First-principles data

- non-polar orthorhombic (Pbcn) HfO2 with Gd on 6.25% of the cation sites and compensating vacancies on 1.56% of the O sites, clamped to the polar phase's (001) plane at -3% biaxial strain, in its own lowest orientation, one quasi-random Hf30Gd2O63 cell: HSE06 on r2SCAN+rVV10 geometries (remark: not checked against measurements; 4f levels left out) ΔE_HOMO relative to the polar Pca2_1 film, aligned at the anions -0.33 eV, CBM position referenced to the CBM of the polar Pca21 film, using anion alignment -0.38 eV
- non-polar orthorhombic (Pbcn) HfO2 with Ti on 12.5% of the cation sites, clamped to the polar phase's (001) plane at 0% biaxial strain, in its own lowest orientation, one quasi-random Hf28Ti4O64 cell: HSE06 on r2SCAN+rVV10 geometries (remark: not checked against measurements) ΔE_HOMO relative to the polar Pca2_1 film, aligned at the anions -0.28 eV, CBM position referenced to the CBM of the polar Pca21 film, using anion alignment -0.02 eV